formula	space group	system	method	remark	result	measured
LaCrF6	Fm-3m, no. 225	neutral chromium-on-lanthanum antisite defect, cell size N_atoms = 32	BEEF-vdW	-	total spin magnetic moment of the cell 15 μ_B; max. atomic spin moment ms 2.874 μ_B	-
GeS2	Fdd2, no. 43	-	PBEsol	-	formation energy from the elements -0.35 eV atom⁻¹	GeS2 (phase not stated): formation enthalpy -125.4 kJ/mol (298 K)
oP10-FeB4	-	-	TPSS	-	density of electronic states g(E) within roughly 0.4 eV on either side of the Fermi level 0.350 states/eV per atom	-
Cd4ZnHgTe6	P1, no. 1	-	N12-SX	doubtful: it includes the strain energy of another functional's geometry	enthalpy of mixing ΔH_mix from the Cc end members Cd2HgTe3 and Cd2ZnTe3 2.036 meV atom⁻¹	-
PdAu2	R-3m, no. 166	(11-20) surface, 7.1 Å thick layer	r2SCAN	-	γ_surf 1.32 J/m²	-
Mg3Y2Cu	P63/mmc, no. 194	-	PBEsol	-	volume per atom 22.6 Å³/atom	-
ZnSb2Te	R3m, no. 160	neutral hydrogen interstitial, 28 atoms per supercell, pure elements as reference	rVV10	-	energy of formation 1.16 eV	-
Pb2PdCl6	P21/c, no. 14	(0 0 1) surface, 12.1 Å thick layer	rev-vdW-DF2	-	computed lowest direct band-gap energy E_dir 1.486 eV	-
Nb4O5	P42/nmc	As substituting for O (site 2 of 2), 1 in 20	BEEF-vdW	-	density of electronic states g(E) within roughly 0.4 eV on either side of the Fermi level 0.331 states/eV per atom	-
NbVB	I4/mmm, no. 139	(1 0 0) surface, 6.6 Å thick layer	r²SCAN+D3(BJ)	-	γ_surf 3.91 J/m²	-
Ge7Si7C2	P1, no. 1	substitutional boron on the carbon site (next to 4 Si), 1 in every 4 substituted	HSE06	-	energy of substitution -1.26 eV	-
15R-SiC	-	substitutional molybdenum on the silicon site (site 5 of 5), dopant: Mo, 5%	HSE06	-	computed occupied-unoccupied gap 0.965 eV; total spin magnetic moment of the cell 2 μ_B; max. atomic spin moment ms 1.125 μ_B	-